GaAlPSb (space group Cm)
functional: mBEEF
remark: doubtful: it includes the strain energy of another functional's geometry
formation energy: -0.35 eV per atom

CuAsSe$_{2}$ (space group Pna2$_{1}$), (100) facet, 7.6-Å-thick slab
functional: r2SCAN
calculated band gap: 0.57 eV

Al$_{2}$B$_{5}$N$_{5}$As$_{2}$ (space group R3m), N-site P (site 4 of 5), x_P = 20%
functional: vdW-DF-cx
density of states within about 0.4 eV of the Fermi level: 0.090 states/eV per atom

Ca$_{2}$Ni$_{3}$As$_{4}$ (space group P4mm), As-site Pb (5-fold site), substitution level 1/16
functional: r2SCAN+SOC
remark: doubtful: it includes the strain energy of another functional's geometry
substitution energy: 1.41 eV

Na$_{2}$Li$_{2}$PbSb$_{2}$ (space group R-3m), (0001) facet, 8.4-Å-thick slab
functional: HSE06
ionization potential: 2.78 eV

Ag$_{6}$SnSb (space group P4/mmm), neutral vacancy on the Sn sublattice, 32 atoms per supercell
functional: SCAN+rVV10
density of states within about 0.4 eV of the Fermi level: 0.288 states/eV per atom

GeSi$_{3}$C (space group R-3m), neutral Ge on the Si site (site 1 of 3), relative to the pure elements, supercell of 40 atoms
functional: MS0
remark: doubtful: it includes the strain energy of another functional's geometry
formation energy: 0.18 eV

Ti$_{3}$AsSe$_{3}$ (space group P6$_{3}$/m), (11-20) facet, 9.8-Å-thick slab
functional: PBEsol
work function: 4.36 eV